DFT results

Compound & Symmetry & Case & Method & Result \\
\hline
tantalum niobium nitride TaNbN2 & Pmm2, #25 & carbon-on-nitrogen substitution (next to 2 Nb and 4 Ta), 12.5% C substitution & PBEsol & lattice constant a 2.859 Å; cell parameter along the b axis 2.942 Å; length of lattice vector c 5.094 Å; average nearest-neighbor distance at the 6-coordinate dopant site 2.217 Å; change in average atomic volume 0.566 % \\
SnGeBi4Te8 & C2/m, #12 & free-standing 2D crystal, 1-layer-thick film & HSE06 & EA 4.30 eV \\
Ca3AsPO8 & R3m, #160 & - & SevenNet-l3i5 (machine-learned potential) & formation energy -2.54 eV per atom \\
indium aluminum phosphide InAlP2 & Pmn21, #31 & (100) surface, film thickness 4.0 Å & PBEsol & EA 3.78 eV \\